First-principles data

W(110) with a single adatom, added W atom (originally bonded to 4 W) carrying 6 CO, 1.77 nm² slab cell by r²SCAN+rVV10 (remark: a state may be metastable) => Bader charge of the W atom 1.55 e, total net charge on the ligands (Bader) -4.90 e, outward displacement of the W atom 0.63 Å, shortest bond distance from the W atom to the surface 2.83 Å, remaining back-bond count of the W atom to the surface 3